First-principles data

## LuRuB (P$\bar{6}$2m), +2% (0001) biaxial strain, out-of-plane dimension fixed
PBEsol results
mean nearest-neighbor separation: 2.485 Å
shortest center-to-vertex distance in the Ru coordination polyhedron: 2.325 Å
distance from Ru to its farthest first-shell neighbor: 2.922 Å

## Sn4Se5Te3 (Cm), on the lattice of W4Se5Te3
PBE+D3(BJ) results
mean nearest-neighbor separation: 2.746 Å
mean Sn-site bond distance (CN = 6): 2.905 Å

## rhombohedral BiAlO$_{3}$ (R3c), [0001]–[1$\bar{1}$00] shear strain: +3.6%
PBE results
mean nearest-neighbor separation: 1.975 Å
shortest center-to-vertex distance in the O coordination polyhedron: 1.888 Å
distance from O to its farthest first-shell neighbor: 2.058 Å

## HfSiCSn (P3m1), lattice parameters set to GeSiCSn values
rev-vdW-DF2 results
mean nearest-neighbor separation: 2.317 Å
d$_{avg}$ (Hf site to first-shell neighbours): 2.805 Å

## ordered W$_{0.25}$Mo$_{0.75}$O$_{3}$ (Pm), [010]–[100] shear strain: +1.5%
rev-vdW-DF2 results
mean nearest-neighbor separation: 1.778 Å
shortest center-to-vertex distance in the Mo coordination polyhedron: 1.680 Å
distance from Mo to its farthest first-shell neighbor: 2.130 Å

## Si2GeO6 (C222), +1.6% biaxial strain in the (001) plane, other dimensions held
PBEsol results
mean nearest-neighbor separation: 1.642 Å
shortest center-to-vertex distance in the Ge coordination polyhedron: 1.742 Å
distance from Ge to its farthest first-shell neighbor: 1.742 Å

## HfSiSe (P4/nmm), lattice parameters set to HfSiS values
PBEsol results
mean nearest-neighbor separation: 2.597 Å
mean Se-site bond distance (CN = 5): 2.691 Å

## Mn$_{3}$SnC (Pm$\bar{3}$m), +2.4% (111) biaxial strain, out-of-plane dimension fixed
PBEsol results
mean nearest-neighbor separation: 2.109 Å
shortest center-to-vertex distance in the Mn coordination polyhedron: 1.952 Å
distance from Mn to its farthest first-shell neighbor: 1.952 Å

## ordered Zr$_{0.25}$Hf$_{0.75}$O$_{2}$ (P2/m), lattice parameters set to ZrTi$_{3}$O$_{8}$ values
LDA results
mean nearest-neighbor separation: 2.003 Å
mean Hf-site bond distance (CN = 6): 2.003 Å

## PbZrO$_{3}$ (P4mm), lattice parameters set to PbTiO$_{3}$ values
PBEsol results
mean nearest-neighbor separation: 2.066 Å
mean Zr-site bond distance (CN = 5): 1.982 Å

## K$_{4}$GaTaCl$_{12}$ (R$\bar{3}$m), lattice parameters set to K$_{4}$InTaCl$_{12}$ values
PBEsol results
mean nearest-neighbor separation: 2.534 Å
mean Ga-site bond distance (CN = 6): 2.383 Å

## MnFe$_{3}$ (R$\bar{3}$m), +1% (11$\bar{2}$0) biaxial strain, out-of-plane dimension fixed
PBEsol results
mean nearest-neighbor separation: 2.424 Å
shortest center-to-vertex distance in the Mn coordination polyhedron: 2.424 Å
distance from Mn to its farthest first-shell neighbor: 2.447 Å

## ordered Cd$_{0.5}$Hg$_{0.5}$S (Cm), uniaxial ε_[100] = +1%, ε$_{⊥}$ = 0
r²SCAN results
mean nearest-neighbor separation: 2.561 Å
shortest center-to-vertex distance in the Cd coordination polyhedron: 2.555 Å
distance from Cd to its farthest first-shell neighbor: 2.564 Å

## AgAuBi$_{2}$ (Immm), lattice parameters set to AgInBi$_{2}$ values
PBE results
mean nearest-neighbor separation: 2.991 Å
mean Au-site bond distance (CN = 4): 2.933 Å

## Ca$_{2}$RuNbO$_{6}$ (I4/m), lattice parameters set to Sr$_{2}$RuNbO$_{6}$ values
PBE results
mean nearest-neighbor separation: 2.116 Å
mean Ca-site bond distance (CN = 12): 2.843 Å

## VSe$_{2}$, 2D slab
r²SCAN results
mean nearest-neighbor separation: 2.499 Å
thickness excluding van der Waals radii: 3.068 Å
lattice parameter along the a axis: 3.416 Å
mean V-site bond distance (CN = 6): 2.499 Å

## HfTi3Si3Ge (Pm), +3.6% biaxial strain in the (010) plane, other dimensions held
PBE results
mean nearest-neighbor separation: 2.587 Å
shortest center-to-vertex distance in the Ti coordination polyhedron: 2.604 Å
distance from Ti to its farthest first-shell neighbor: 2.967 Å

## MoO2Br2, sheet, -0.5% biaxial strain in its plane
PBE results
mean nearest-neighbor separation: 2.034 Å
thickness excluding van der Waals radii: 4.851 Å

## GaAl4Sb5 (Imm2), +2% uniaxial strain along [010], other dimensions held
PBEsol results
mean nearest-neighbor separation: 2.677 Å
shortest center-to-vertex distance in the Al coordination polyhedron: 2.680 Å
distance from Al to its farthest first-shell neighbor: 2.697 Å

## TiS2, sheet, on the lattice of SnS2
PBE results
mean nearest-neighbor separation: 2.497 Å
thickness excluding van der Waals radii: 2.586 Å
mean Ti-site bond distance (CN = 6): 2.497 Å

## CuFeOTe (P4/nmm), +2.4% (001) biaxial strain, out-of-plane dimension fixed
rev-vdW-DF2 results
mean nearest-neighbor separation: 2.310 Å
shortest center-to-vertex distance in the Cu coordination polyhedron: 2.627 Å
distance from Cu to its farthest first-shell neighbor: 2.809 Å

## δ-WN, [11$\bar{2}$0]–[0001] shear strain: +3.6%
PBEsol results
mean nearest-neighbor separation: 2.152 Å
shortest center-to-vertex distance in the N coordination polyhedron: 2.152 Å
distance from N to its farthest first-shell neighbor: 2.220 Å

## Sc2Ge2Se5, sheet, -1% biaxial strain in its plane
LDA results
mean nearest-neighbor separation: 2.657 Å
thickness excluding van der Waals radii: 12.69 Å
shortest center-to-vertex distance in the Se coordination polyhedron: 2.561 Å
distance from Se to its farthest first-shell neighbor: 2.808 Å

## MoReTe$_{4}$, 2D slab, +2.4% uniaxial strain along the shortest lattice vector, other dimensions fixed
PBEsol results
mean nearest-neighbor separation: 2.680 Å
thickness excluding van der Waals radii: 3.977 Å
shortest center-to-vertex distance in the Mo coordination polyhedron: 2.719 Å
distance from Mo to its farthest first-shell neighbor: 2.981 Å